| Formula | Space group | System | Theory | Remark | Approximate Cu share of the projected DOS at the Fermi level [%] | Approximate Mo share of the projected DOS at the Fermi level [%] |
|---|---|---|---|---|---|---|
| copper | Fm-3m | random substitution of copper by molybdenum, defect-to-lattice-site ratio 12.0:100, initial spin moments aligned parallel | PBEsol | relaxed without spin | 58 | 42 |